{"formula": "Ca₂LaAl₉", "sg": "R-3m, rhombohedral", "case": "Mg at the Ca position (Mg_Ca), 1-in-8 replacement", "xc": "r2SCAN+SOC", "density of states within about 0.4 eV of the Fermi level [states/eV per atom]": 0.411}
{"formula": "Sc₂SnN", "sg": "P6₃/mmc, hexagonal", "xc": "PET-OMat-S (machine-learned potential)", "elastic constant C44 [GPa]": 62.88, "Poisson's ratio (Hill average)": 0.227, "longitudinal speed of sound in a polycrystal [km/s]": 6.039, "transverse speed of sound in a polycrystal [km/s]": 3.587, "elastic Debye temperature [K]": 458.2}
{"formula": "Ti₅Si(100) surface", "sg": "Cmmm, orthorhombic", "case": "thickness t = 9.8 Å", "xc": "HISS", "calculated band gap [eV]": 0.00}
{"formula": "ordered In₀.₂Al₀.₈P₀.₂Sb₀.₈", "sg": "I-4, tetragonal", "xc": "r2SCAN+D3(BJ)", "remark": "doubtful: it includes the strain energy of another functional's geometry", "formation energy [eV/atom]": -0.29}
{"formula": "Ga₆Te₅Se", "case": "Ge at the Ga position (Ge_Ga) (site 2 of 6) in a sheet, 1-in-18 replacement", "xc": "DFT (LDA)", "remark": "doubtful: it includes the strain energy of another functional's geometry", "substitution energy [eV]": 1.21}
{"formula": "NaNiO₂(010) surface", "sg": "Pmmn, orthorhombic", "case": "thickness t = 4.5 Å", "xc": "DFT-PBEsol", "calculated band gap [eV]": 0.00}
{"formula": "MgGeAs2", "sg": "I-42d", "case": "Au substituting for Mg, 1 in 8", "xc": "DFT (LDA)", "calculated widest gap near the Fermi level [eV]": 0.290, "calculated gap between filled and empty levels [eV]": 0.000}
{"formula": "TaCrMo4C4", "sg": "P2/m", "xc": "DFT-r2SCAN", "Poisson's ratio (Hill average)": 0.377, "longitudinal speed of sound in a polycrystal [km/s]": 6.275, "transverse speed of sound in a polycrystal [km/s]": 2.789, "elastic Debye temperature [K]": 414.7}
{"formula": "Hf4ZrSe8Te2", "sg": "Cm", "case": "sheet, 1 layer", "xc": "r2SCAN+D3(BJ)", "formation energy [eV/atom]": -1.35}
{"formula": "Ca₂AgGa₆Sn", "sg": "P-4m2, tetragonal", "case": "neutral Sn on the Ca site (Sn_Ca), relative to the pure elements, supercell of 30 atoms", "xc": "optB88-vdW", "remark": "doubtful: it includes the strain energy of another functional's geometry", "formation energy [eV]": 2.52}
{"formula": "ordered CdGeAs₀.₅P₁.₅", "sg": "C2, monoclinic", "xc": "DFT-r2SCAN", "onset of strong absorption (10 per μm) [eV]": 1.935, "reflectance at 589 nm [%]": 42.70, "refractive index at 589 nm": 4.472, "extinction coefficient at 589 nm": 1.131, "refractive index at 193 nm": 1.495, "extinction coefficient at 193 nm": 2.424}
{"formula": "Ti₂Pd₃", "sg": "Cmcm, orthorhombic", "xc": "DFT-r2SCAN", "density of states within about 0.2 eV of the Fermi level [states/eV per atom]": 0.707}
{"formula": "AuGaTe₂", "sg": "Ibam, orthorhombic", "xc": "PBEsol+D3", "remark": "doubtful: it includes the strain energy of another functional's geometry", "formation energy [eV/atom]": -0.18}
{"formula": "BeAs₂", "sg": "C2/c, monoclinic", "xc": "evGW0@r2SCAN", "calculated widest gap near the Fermi level [eV]": 1.067, "calculated gap between filled and empty levels [eV]": 1.067}
{"formula": "Ca₂Pd₆Ge₃(10-10) surface", "sg": "P-62m, hexagonal", "case": "thickness t = 6.3 Å", "xc": "DFT-PBEsol", "density of states within about 0.2 eV of the Fermi level [states/eV per atom]": 0.490}
{"formula": "VRuAg2", "sg": "P4/nmm", "xc": "DFT-PBEsol", "bulk modulus [GPa]": 157}